Computed values

intermediate in the aqueous oxidation of the Ge-Si bond of Ge(SiH3)(OH)2-SiH3 (a cluster model of SiGe) by H2O2, 4 further explicit waters, etchant at 1 mol/L, multistep oxidation; at this point: with the bond whole
functional: ωB97M-V/SMD//B3LYP-D4
Ge-Si Wiberg bond order (bond to the leaving group): 0.86
intrinsic atomic orbital charge on the central Ge: 0.74 e
intrinsic atomic orbital charge on the leaving Si: 0.61 e

second transition state in the aqueous oxidation of the Ge-Si bond of Ge(OSiH3)2(SiH3)-SiH3 (a cluster model of SiGe under its native oxide) by peracetic acid, 3 further explicit waters, etchant at 1 mol/L, multistep oxidation; at this point: Si-O forms and Ge-O breaks
functional: ωB97M-V/SMD//B3LYP-D4
Ge-Si Wiberg bond order (bond to the leaving group): 0.90
intrinsic atomic orbital charge on the central Ge: 0.82 e
intrinsic atomic orbital charge on the leaving Si: 0.51 e

the first transition state in the aqueous cleavage of the Ge-Si bond of GeH2(OH)-SiH3 (a cluster model of SiGe) by water, 3 further explicit waters, in pure water, direct path with no adduct; at this point: Ge-O forms, Ge-Si breaks and H transfer
functional: ωB97M-V/SMD//B3LYP-D4
Ge-Si Wiberg bond order (bond to the leaving group): 0.13
intrinsic atomic orbital charge on the central Ge: 1.14 e
intrinsic atomic orbital charge on the leaving Si: -0.29 e
Ge-O Wiberg bond order (forming bond): 0.69

transition state in the aqueous cleavage of the Ge-Si bond of GeH2(SiH3)-SiH3 (a cluster model of SiGe) by H3PO4, 3 further explicit waters, etchant at 1 mol/L, direct path with no adduct; at this point: Ge-O forms, Ge-Si breaks and 3 H transfers
functional: ωB97M-V/SMD//B3LYP-D4
Ge-Si Wiberg bond order (bond to the leaving group): 0.21
intrinsic atomic orbital charge on the central Ge: 0.53 e
intrinsic atomic orbital charge on the leaving Si: -0.05 e
Ge-O Wiberg bond order (forming bond): 0.50

transition state in the aqueous cleavage of the Ge-Si bond of Ge(SiH3)3-SiH3 (a cluster model of SiGe) by HF2⁻, 3 further explicit waters, etchant at 1 mol/L, direct path with no adduct; at this point: Si-F forms, Ge-F forms, Ge-Si breaks and H transfer
functional: ωB97M-V/SMD//B3LYP-D4
Ge-Si Wiberg bond order (bond to the leaving group): 0.13
intrinsic atomic orbital charge on the central Ge: 0.28 e
intrinsic atomic orbital charge on the leaving Si: -0.04 e
Ge-F Wiberg bond order (forming bond): 0.47

first TS in the Ge-Si bond-breaking reaction of HF₂⁻(aq) with the SiGe model cluster Ge(OH)₂F-SiH₃, 3 further explicit waters, etchant at 1 mol/L, associative path; at this point: Ge-F forms and H transfer
functional: ωB97M-V/SMD//B3LYP-D4
Ge-Si Wiberg bond order (bond to the leaving group): 0.90
intrinsic atomic orbital charge on the central Ge: 1.38 e
intrinsic atomic orbital charge on the leaving Si: 0.42 e
Ge-F Wiberg bond order (forming bond): 0.05

third transition state in the aqueous oxidation of the Ge-Si bond of GeHF2-SiH3 (a cluster model of SiGe) by H2O2, 3 further explicit waters, etchant at 1 mol/L, multistep oxidation; at this point: Ge-O forms, O-O breaks and H transfer
functional: ωB97M-V/SMD//B3LYP-D4
Ge-Si Wiberg bond order (bond to the leaving group): 0.16
intrinsic atomic orbital charge on the central Ge: 0.76 e
intrinsic atomic orbital charge on the leaving Si: 0.94 e
Ge-O Wiberg bond order (forming bond): 0.23

first intermediate in the aqueous oxidation of the Ge-Si bond of Ge(OH)2F-SiH3 (a cluster model of SiGe) by HO2⁻, 3 further explicit waters, etchant at 1 mol/L, multistep oxidation; at this point: adduct
functional: ωB97M-V/SMD//B3LYP-D4
Ge-Si Wiberg bond order (bond to the leaving group): 0.89
intrinsic atomic orbital charge on the central Ge: 1.34 e
intrinsic atomic orbital charge on the leaving Si: 0.39 e

first intermediate in the aqueous cleavage of the Ge-Si bond of Ge(OH)3-SiH3 (a cluster model of SiGe) by water, 3 further explicit waters, in pure water, associative path; at this point: adduct
functional: ωB97M-V/SMD//B3LYP-D4
Ge-Si Wiberg bond order (bond to the leaving group): 0.90
intrinsic atomic orbital charge on the central Ge: 1.31 e
intrinsic atomic orbital charge on the leaving Si: 0.39 e

second saddle point along the reaction coordinate for Ge–Si cleavage by HF₂⁻ in water (SiGe modeled as a Ge(OH)₂F-SiH₃ cluster), 3 further explicit waters, etchant at 1 mol/L, associative path; at this point: Ge-F forms and H transfer
functional: ωB97M-V/SMD//B3LYP-D4
Ge-Si Wiberg bond order (bond to the leaving group): 0.90
intrinsic atomic orbital charge on the central Ge: 1.39 e
intrinsic atomic orbital charge on the leaving Si: 0.41 e
Ge-F Wiberg bond order (forming bond): 0.16

first intermediate in the aqueous oxidation of the Ge-Si bond of Ge(SiH3)(OH)2-SiH3 (a cluster model of SiGe) by HO2⁻, 3 further explicit waters, etchant at 1 mol/L, multistep oxidation; at this point: adduct
functional: ωB97M-V/SMD//B3LYP-D4
Ge-Si Wiberg bond order (bond to the leaving group): 0.93
intrinsic atomic orbital charge on the central Ge: 0.85 e
intrinsic atomic orbital charge on the leaving Si: 0.41 e

intermediate in the aqueous cleavage of the Ge-Si bond of Ge(OSiH3)3-SiH3 (a cluster model of SiGe under its native oxide) by F⁻, 3 further explicit waters, etchant at 1 mol/L, associative path; at this point: adduct
functional: ωB97M-V/SMD//B3LYP-D4
Ge-Si Wiberg bond order (bond to the leaving group): 0.91
intrinsic atomic orbital charge on the central Ge: 1.32 e
intrinsic atomic orbital charge on the leaving Si: 0.43 e
Ge-F Wiberg bond order (new bond): 0.32